When SiH2I adsorbed on Si-terminated IrSi(011) (axes b < a < c) is calculated with RPBE//rev-vdW-DF2 (remark: the same calculation in rev-vdW-DF2 missed its lab check; some starts fell apart, so it may be short-lived), the ΔEf (vs. SiH4(g), HI(g), H2(g)) is -1.75 eV.
We ran RPBE//rev-vdW-DF2 on adsorbed AlH2 on Pt(111) (remark: the same calculation in rev-vdW-DF2 missed its lab check; a bond is so stretched that an adsorbate may be little more than its pieces) and found that its ΔE_form with Al(s) and H2(g) as reference states is -1.41 eV.
When interstitial H near the interface of h-BN on monolayer MoS2 (3.6 Å into the h-BN from interface 2, bonded to 1 N at charge +1, bonded to 2 B at charge -1, Fermi level at the VBM of monolayer MoS2, against H2 molecules) is calculated with r2SCAN+rVV10 (remark: one site in one model; includes a wider rearrangement of the stack; not converged with the cell's size; not checked against measurements), the formation energy of the defect with charge q = +1 is -0.32 eV.
We ran HSE06 (relaxed in HSE06) on O_i in a-In-Ga-O (In:Ga = 2:1) (at a site where it rests at charge 0 as a peroxide ion, with O bonded to Ga at 2.14 Å, In at 2.24 Å, In at 2.44 Å, and O bonded to Ga at 2.05 Å, In at 2.23 Å, In at 2.40 Å, In at 2.63 Å, Fermi level at the conduction band minimum, against ½O2) (remark: a learned potential made the glass; not checked against measurements, and a related check on crystals missed; one site in one model) and found that its formation energy at charge 0 is 1.28 eV, its formation energy at charge -1 is 0.32 eV and its formation energy at charge -2 is -1.22 eV.